Crystal  Symmetry  System  Functional  Remark  Result  experiment
TaNbB4  Cmmm  -  GGA-PBEsol  -  average DOS within approximately ±0.4 eV of the Fermi level 0.311 states/eV per atom; Voigt–Reuss–Hill shear modulus 212.8 GPa; Hill Young's modulus E$_{H}$ 519.8 GPa; largest normal-mode wavenumber at the simulation cell's Brillouin-zone center 805.0 cm⁻¹; ΔE relative to the P6/mmm configuration -0.406 meV atom⁻¹; Hill-averaged Poisson ratio 0.221  -
HfO2  Pca21  -  TPSS  -  ΔH$_{f}$ -3.60 eV atom⁻¹  HfO2 (monoclinic, P21/c): formation enthalpy -1113 kJ/mol (298 K)
monoclinic Zr$_{2}$Ta$_{2}$C$_{3}$ (zirconium tantalum carbide)  C2/m  pressurized to 4.5 GPa  GGA-PBEsol  -  atomic volume 13.1 A^3/atom  -
CaScIn6  P4/mmm  -  TPSS  doubtful: it includes the strain energy of another functional's geometry  ΔH$_{f}$ -0.34 eV atom⁻¹  -
monoclinic Fe-Pt-Ni compound Fe$_{2}$Pt$_{2}$Ni$_{5}$  C2/m  -  r2SCAN-L  -  net spin moment 1.08 Bohr magnetons per atom  -
trigonal Tl$_{2}$MnF$_{6}$ (thallium manganese fluoride)  P$\bar{3}$m1  -  r2SCAN meta-GGA  -  net spin moment 0.33 Bohr magnetons per atom  -
Cu2InAlS2Se2  P1  at 3 GPa  PET-OMAD-S+D3(BJ) (machine-learned potential)  -  atomic volume 19.6 A^3/atom  -
cubic La-Co-Zn compound LaCoZn$_{3}$  Pm$\bar{3}$m  pressurized to 10 GPa  SCAN  doubtful  spin polarization ratio near the Fermi energy -2.36 %  -